DFT results

| Formula | Symmetry | Case | Theory | Remark | Result |
|---|---|---|---|---|---|
| Al3Sc | Pm-3m | L12 structure, in tension along [211], other stresses relaxed | r²SCAN | not checked against measurements; approximate; only a few wavevectors were tested | σ_true at first loss of stability (by phonon softening) 13.9 GPa; tensile ε_eng at instability onset 15.3 % |
| TaN | No. 187 | WC prototype, [21̄1̄3] tensile loading, all other stresses zero | r²SCAN | not checked against measurements; approximate; only a few wavevectors were tested | Cauchy stress at the first lattice instability (elastic type) 46.0 GPa; tensile ε_eng at instability onset 13.1 % |
| Ni | Fm-3m | in tension along [111], other stresses relaxed | GGA-PBEsol | not checked against measurements; approximate; only a few wavevectors were tested | σ_true at first loss of stability (by phonon softening) 32.8 GPa; tensile ε_eng at instability onset 13.7 % |
| CuPd | Pm-3m | in tension along [100], other stresses relaxed | r²SCAN | not checked against measurements; approximate; only a few wavevectors were tested | σ_true at first loss of stability (by phonon softening) 1.28 GPa; tensile ε_eng at instability onset 3.0 % |